Calculated properties

Ba2CoRuO6 (space group I4/mmm) was studied in r²SCAN, where its ρ equals 6.84 g/cm^3, its energy relative to competing phases equals 38 meV per atom and its cohesive energy equals 5.26 eV per atom.

CsAuTe (space group Pmma) was studied in rev-vdW-DF2, where its ρ equals 6.43 g/cm^3 and its energy relative to competing phases equals -61 meV per atom.

Au4In3Sn5 (space group P-4m2) was studied in r²SCAN, where its ρ equals 9.68 g/cm^3, its energy relative to competing phases equals 27 meV per atom, its cohesive energy equals 3.25 eV per atom and its electronic density of states at the Fermi level N(E_F) equals 0.32 per eV per atom.

Within r2SCAN+D3, δ-GaSe is found to have a ρ of 5.03 g/cm^3 and an energy relative to competing phases of -92 meV per atom. When GaSe (hexagonal, P63/mmc) is measured, the density is 5.03 g/cm³.

Th₂CTe₂ (space group R3̄m) was studied in HSE06+D3, where its ρ equals 9.08 g/cm^3.

Within r²SCAN, AgSr₂CuO₄ (space group P4/mmm) is found to have a ρ of 6.10 g/cm^3, a cohesive energy of 4.53 eV per atom and an electronic density of states at the Fermi level N(E_F) of 0.15 per eV per atom.

FrRaBiThO₆ (space group P4/nmm) was studied in r²SCAN, where its ρ equals 9.37 g/cm^3.

Within GGA-PBE, chalcopyrite AgGaSe₂ is found to have a ρ of 5.41 g/cm^3, an energy relative to competing phases of -43 meV per atom and a cohesive energy of 3.05 eV per atom. In the lab, AgGaSe2 (I-42d) shows a density of 5.71 g/cm³ (single crystal) and a cohesive energy of 3.651 eV per atom (mass spectrometry).